compound & system & method & result \\
\hline
RhCl6³⁻ ion in water solution & octahedral, singlet & ωB97M-V/SMD//B3LYP-D4 with no outer waters & Wiberg bond order from Rh to Cl 0.44 \\
m-HfO$_{2}$ (P21/c) & ε$_{xx}$ = ε$_{yy}$ = -2% referred to the polar phase's (011) plane, this phase's own lowest-energy orientation & r2SCAN+rVV10 & mean Born effective charge of Hf 5.16 e; mean Born effective charge of O -2.58 e \\